{"compound": "beta-Nb₂C", "system": "Lu_{Nb}, 1 in 18", "method": "PET-OMat-S (machine-learned potential)", "substitutional energy [eV]": 0.58}
{"compound": "Sr₃Ca₄Zn", "space_group": "P4/mmm", "method": "HSE06 hybrid DFT", "density of states within about 0.4 eV of the Fermi energy [states/eV per atom]": 0.934}
{"compound": "Zr₃AlN", "space_group": "Cmcm", "system": "(110) facet, 12.8 Å film", "method": "WC", "remark": "doubtful: it includes the strain energy of another functional's geometry", "surface energy per unit area [J m-2]": 2.32}
{"compound": "TaZn8", "space_group": "I4/mmm", "system": "(100) surface, 16.3 Å film", "method": "PET-OMat-S (machine-learned potential)", "surface energy per unit area [J m-2]": 0.78}
{"compound": "Ba₃Ru₂NiO₉", "space_group": "P-3m1", "system": "Co_{Ru}, 1 in 4", "method": "r2SCAN meta-GGA", "remark": "not the ground state", "substitutional energy [eV]": 1.89}
{"compound": "Na₅H₄F", "space_group": "R-3m", "method": "HSE06 hybrid DFT", "calculated largest spacing between adjacent energy levels near the Fermi level [eV]": 4.772, "calculated occupied-unoccupied gap [eV]": 4.772}
{"compound": "CsZnInCl₆", "space_group": "P312", "system": "(11-20) facet, 12.9 Å film", "method": "HSE06 hybrid DFT", "mean nearest-neighbor separation [Å]": 2.493, "film thickness t from the outermost nuclear positions [Å]": 12.80, "shortest interatomic distance d_min [Å]": 2.171}
{"compound": "RuIrCo", "space_group": "I4mm", "system": "neutral Co_{Ru}, 27-atom cell", "method": "PBEsol+DMFT", "largest long-lived d-shell local moment in the paramagnetic state [μ_B]": 0.501, "largest equal-time local magnetic moment of any d shell [μ_B]": 1.586}
{"compound": "GaS", "space_group": "R-3m", "system": "Cd_{Ga}, 1 in 14", "method": "rVV10", "substitutional energy [eV]": 1.05}
{"compound": "Ti2VN3", "space_group": "P21/m", "system": "(010) surface, 5.9 Å film", "method": "r2SCAN meta-GGA", "density of states within about 0.2 eV of the Fermi energy [states/eV per atom]": 0.579}
{"compound": "LaPdGa2Si", "space_group": "Imm2", "system": "(100) surface, 12.5 Å film", "method": "WC", "work function φ [eV]": 3.94}
{"compound": "MoVSe₄", "space_group": "Pmma", "method": "HSE06 hybrid DFT", "largest on-site spin moment [μ_B]": 1.215, "density of states within about 0.4 eV of the Fermi energy [states/eV per atom]": 0.175, "spin polarization near the Fermi level [%]": -30.43}
{"compound": "V₂MoMn", "space_group": "P4/mmm", "system": "Fe_{Mn}, 1 in 8", "method": "DFT (PBEsol)", "substitutional energy [eV]": 0.10}
{"compound": "Ca2La4As3N2", "space_group": "I4/mmm", "method": "r²SCAN+rVV10", "density of states within about 0.4 eV of the Fermi energy [states/eV per atom]": 0.222}
{"compound": "NaBH₃", "space_group": "P-1", "method": "r²SCAN+D3(BJ)", "conduction-band effective mass [m_0]": 0.65}
{"compound": "Ni₃Si₄", "space_group": "R-3m", "system": "(10-11) facet, 9.3 Å film", "method": "BLYP", "work function φ [eV]": 4.38}
{"compound": "YZrP₂", "space_group": "R-3m", "system": "neutral Pᵢ, 28-atom cell, from the pure elements", "method": "r²SCAN+D3(BJ)", "energy of formation [eV]": 3.56}
{"compound": "Sc₄As₂PSe", "space_group": "P4/mmm", "method": "DFT-LDA", "formation energy [eV atom⁻¹]": -1.60}
{"compound": "Cu₂NiZnTe₄", "space_group": "I-42m", "system": "Bi_{Te}, 1 in 16", "method": "r²SCAN+SOC", "remark": "doubtful: it includes the strain energy of another functional's geometry", "substitutional energy [eV]": 0.99}
{"compound": "Cd₅B₃O₉Cl", "space_group": "Cm", "method": "TASK", "calculated largest spacing between adjacent energy levels near the Fermi level [eV]": 3.577, "calculated occupied-unoccupied gap [eV]": 3.577}
{"compound": "TiHfTaSe₆", "space_group": "Cm", "system": "two-dimensional structure, 1 layer", "method": "TASK", "density of states within about 0.2 eV of the Fermi energy [states/eV per atom]": 0.380}
{"compound": "Y₄N₂STe₂", "space_group": "C2/m", "method": "DD-RSH-CAM", "calculated largest spacing between adjacent energy levels near the Fermi level [eV]": 1.755, "calculated occupied-unoccupied gap [eV]": 1.755}
{"compound": "VGaO₂", "space_group": "R-3m", "method": "HSE06 hybrid DFT", "calculated energy gap [eV]": 0.00}
{"compound": "L12-ordered CoPt₃", "system": "Ta_{Pt}, 1 in 24", "method": "r2SCAN meta-GGA", "remark": "doubtful", "net spin magnetisation per cell [μ_B]": 22.27}